Calculated properties

Formula	Symmetry	Theory	Stiffness coefficient c11 [GPa]	Stiffness coefficient c12 [GPa]	Stiffness coefficient c13 [GPa]	Stiffness coefficient c33 [GPa]	Stiffness coefficient c44 [GPa]	Stiffness coefficient c66 [GPa]
Nb4AlB	P4/mcc, no. 124	DFT-r2SCAN	286	152	125	324	138	121